Q: What does PBEsol give for tetragonal Mn2PtIn3 (P4/mmm) (lattice fixed to that of Mn2NiIn3)?
A: The net moment is 0.91 μB per atom.

Q: What does RS-DDH give for tetragonal CaB2Se4 (I4/m) (lattice fixed to that of CaB2S4)?
A: The calculated smallest direct gap is 2.952 eV.

Task: estimate the LDA result for monoclinic C2N2O6S2 (C2/c) (under an applied pressure of 1.5 GPa).
Answer: mean electron mass 3.24 electron masses

Task: estimate the PBEsol result for monoclinic ordered Al0.25Ga0.75P0.5As0.5 (Cm) (under an applied pressure of 2 GPa).
Answer: volume 20.9 Å³ per atom

Q: What does PET-OMat-S (machine-learned potential) give for monoclinic Fe2Pd2Ni3 (C2/m) (+1.6% (001) biaxial strain, out-of-plane dimension fixed)?
A: The energy relative to the unstrained cell is 3.814 meV/atom and the mean in-plane stress, positive in tension is -0.159 GPa.

Task: estimate the WC result for cubic CsNaMnH6 (F-43m).
Answer: mean electron mass 2.72 electron masses

Task: estimate the r²SCAN result for post-perovskite Fe2O3 (Cmcm) (-2.4% (001) biaxial strain, out-of-plane dimension fixed).
Answer: net moment 1.95 μB per atom
When unstrained Fe2O3 (γ) is measured, the saturation moment per atom is 0.48 μB (0 K).

Task: estimate the r²SCAN result for rhombohedral MgPb3Se2Te2 (R3m).
Answer: calculated band gap 0.83 eV

Q: What does r2SCAN+rVV10 give for monoclinic Nb2GaCl6 (C2/m)?
A: The volume is 23.2 Å³ per atom.

Q: What does r²SCAN give for BaSrCuP2 (Cmc21)?
A: The volume is 27.2 Å³ per atom.

Task: estimate the r²SCAN result for LiCdBN2 (I-4m2).
Answer: energy of formation -0.53 eV per atom

Task: estimate the MACE-MPA-0 (machine-learned potential) result for Hg2Pb3S4Se (I-4m2).
Answer: energy of formation -0.25 eV per atom